Simulation summary

crystal  system  functional  remark  net s spin on the atom (in its PAW sphere) [electrons]  net p spin on the atom (in its PAW sphere) [electrons]  net d spin on the atom (in its PAW sphere) [electrons]
low-density non-crystalline InGaZnO4 (mass density 5.53 g/cm³)  In atom (neighbours O at 2.09, 2.15, 2.16 and 2.16 Å; nearest metal Zn at 2.91 Å; 1.85 Å from the defect) with the most spin in its sphere at an O vacancy (charge +1; the missing O was bonded to 3 In and 1 Zn; nearest metals In at 1.9 Å, Zn at 2.2 Å, In at 2.5 Å, In at 2.8 Å and In at 2.9 Å)  HSE06 on r2SCAN geometries  a learned potential made the glass; this form is never the stable one in HSE06  0.094  0.061  0.015